crystal  space group  case  theory  remark  d_min(Mn–As), q = +1 [angstrom]  off-center distance of the Mn dopant, charge state +1 [angstrom]  d_min(Mn–As), q = 0 [angstrom]  off-center distance of the Mn dopant, charge state 0 [angstrom]  d_min(Mn–As), q = -1 [angstrom]  off-center distance of the Mn dopant, charge state -1 [angstrom]
zinc-blende AlAs  F-43m  Mn on Al's site  DD-RSH-CAM  this charge state isn't settled  2.54  0.00  2.54  0.02  2.54  0.02